DFT results

At the GLLB-SC level, HfSnS2Se2 (P3m1, no. 156) shows a hole conductivity effective mass (directional harmonic mean) of 0.420 m_e.

According to GGA-PBEsol, LaYO3 (R-3c) (at 3 GPa) has a hole conductivity effective mass (directional harmonic mean) of 0.922 m_e.

At the GGA-PBEsol level, Ge5SiN8 (R-3m) shows a hole conductivity effective mass (directional harmonic mean) of 0.744 m_e, a Hill shear modulus of 179.3 GPa, a polycrystalline Young's modulus (Hill) of 432.3 GPa, a C11 of 525.2 GPa and a C12 of 126.7 GPa.

According to LDA, SiH (P-3m1, no. 164) has a hole conductivity effective mass (directional harmonic mean) of 0.276 m_e.

As measured, unstrained ZnTe (zincblende, F-43m) has a hole mass of 0.6 m_e. At the GGA-PBE level, ZnTe (F-43m) (+3.6% biaxial strain in the (001) plane, other dimensions held) shows a hole conductivity effective mass (directional harmonic mean) of 0.144 m_e, an elastic strain energy of 20.37 meV per atom and an average in-plane stress (σxx + σyy)/2 (tensile > 0) of 2.939 GPa.

According to GGA-PBE, AlB4N5 (R3m, no. 160) has a hole conductivity effective mass (directional harmonic mean) of 1.020 m_e.

According to r²SCAN, InBN2 (C2/m, no. 12) (remark: doubtful: the gap is so narrow that the bands may be inverted) has a hole conductivity effective mass (directional harmonic mean) of 1.224 m_e.

At the GGA-PBE level, In2AlGaN4 (indium aluminum gallium nitride) (P3m1, no. 156) (uniaxial strain ∥ [11-20]: +1.6%) shows a hole conductivity effective mass (directional harmonic mean) of 0.272 m_e.